DFT results

HSE06 run on B5CN (C2) finished: theoretical band gap = 2.64 eV
RPBE against the same mixture run on Pb2HfTiO6 (lead hafnium titanium oxide) (R3m, No. 160), compare: mixture finished: energy in RPBE above the mixture of its competing phases = 43 meV per atom
PBEsol run on Na3InThO5 (sodium indium thorium oxide) (Cm, No. 8), compare: mixture finished: volume in PBEsol = 13.70 Å³ per atom, formation energy in PBEsol = -2.200 eV per atom
r²SCAN run on Cs2FKO (P-1, No. 2) finished: net magnetic moment = 0.00 μB/atom
r2SCAN+rVV10 run on KNi2Ge2 (potassium nickel germanide) (I4/mmm, No. 139), no spin finished: formation energy = -0.16 eV/atom
r²SCAN run on Li11Fe2N7 (lithium iron nitride) (C2, No. 5) finished: density = 2.60 g/cm³, energy above competing phases = 69 meV/atom, cohesive energy = 3.46 eV/atom
HSE06 run on Tl2AgTaS4 (thallium silver tantalum sulfide) (C2, No. 5) finished: theoretical least direct gap = 3.04 eV
DD-r2SCANH run on B2O3 (P1, No. 1) finished: excess of the least direct gap over the band gap by DD-r2SCANH = 0.02 eV